First-principles data

O1 V1 (#194) was studied in r2SCAN, where its magnetic moment per atom equals 0.00 μ_B/atom.
Within r²SCANh, Ga1 In1 Mg1 N4 Sn1 (#7) is found to have a high-frequency relative permittivity of 5.63, a min ω_opt(Γ) of 106 1/cm and a top of the phonon spectrum at Γ with the LO–TO correction applied of 720 1/cm.
Within r²SCAN+rVV10, B1 SrTe is found to have a shear modulus G of 23 GPa and a Young's modulus of 58 GPa.
Ag1 F5 Mg1 (#74) was studied in HSE06, where its calculated direct band gap equals 3.49 eV.
Ge1 O4 Ra2 (001) (#62) was studied in r2SCAN, where its ionization energy equals 3.97 eV.
ordered LiGa1.5Al0.5AsTe2 (#8) was studied in r²SCAN+rVV10, where its volume equals 26.8 Å3/atom.
Within HSE06, Na9Tl3Bi4 (Pm-3m) (remark: without spin-orbit coupling) is found to have a calculated band gap of 0.31 eV.
Ce1 Hf1 O6 Sb1 (#149) was studied in HSE06, where its calculated band gap equals 3.08 eV.
Sn1 Te2 (01-13) (#164) was studied in r²SCAN+rVV10, where its vacuum work function equals 5.04 eV.
Al3 Bi1 La2 O9 (#165) was studied in BEEF-vdW, where its density ρ equals 7.02 g/cm^3.
Cd1 In2 Li1 (#123) (spin-orbit: if heavy) was studied in anisotropic Eliashberg theory in r²SCAN, where its T_c (anisotropic Eliashberg, r2SCAN, any SOC correction included) equals 1.3 K.
Within perturbation theory (r²SCAN), ordered LiHf0.5Ti0.5RhGe0.5Si0.5 (#160) (temperature: 900, bands: hse06, carriers: holes, doping: 19) is found to have an ion-clamped dielectric constant passed to AMSET of 17.0.
Ga1 Ge3 Ru4 (#123) was studied in Meep, on r²SCAN+rVV10, where its photomask dense-line image contrast equals 99.1 % and its reticle-induced offset in best focus between two pitches equals 8.4 nm.
Within r2SCAN, Al6 Nb1 Zr1 (#123) (spin-orbit: if heavy) is found to have a r2SCAN resistivity of a square wire of width 8 nm at 300 K, including any spin-orbit correction of 50.8 micro-ohm cm.
Within r2SCAN, N5 Si4 (#12) is found to have a density ρ of 2.65 g/cm^3, a ΔE vs. competing phases of 98 meV/atom and a cohesive energy (E_coh) of 5.88 eV atom⁻¹.
Within r²SCAN+rVV10 with independent particles and HSE06's gap, TeSeO4 (Cc) (gap: HSE06, wavelength: 589, thickness: 500) is found to have a difference in optical absorption threshold between polarizations of 0.03 eV, a linear absorption coefficient at a wavelength of 589 nm of 0.00 per μm, a photovoltaic efficiency limit for an absorber thickness of 500 nm of 0.0 %, an ε_∞ (IPA) of 4.39 and an Abbe's number of 21.0.